Simulation summary

- a-GeSe2, one CH4 molecule, at rest in the deepest energy well of a single cell, centered 3.61 Å from the closest atom of the undisturbed matrix, with a closest contact of 3.09 Å between H and Se: r²SCAN+rVV10 (remark: a learned potential made the glass) 13th highest harmonic frequency of the guest (host atoms fixed) 100 cm^-1, 14th highest harmonic frequency of the guest (host atoms fixed) 80 cm^-1
- a-MgAl2O4, one triplet O2 molecule, at rest in the deepest energy well of a single cell, centered 1.63 Å from the closest atom of the undisturbed matrix, with a closest contact of 2.37 Å between O and Mg: r²SCAN+rVV10 (remark: a learned potential made the glass; bonds of the glass change; the search can miss sites where the gas takes an electron or reacts) highest harmonic eigenfrequency of the guest with the glass immobilised 1500 cm^-1, 2nd highest harmonic vibrational wavenumber of the guest in the rigid glass 230 cm^-1, 3rd highest harmonic frequency from the guest-only partial Hessian 210 cm^-1, 4th highest harmonic frequency of the guest (host atoms fixed) 160 cm^-1, 5th highest harmonic frequency of the guest (host atoms fixed) 120 cm^-1, 6th highest harmonic frequency of the guest (host atoms fixed) 50 cm^-1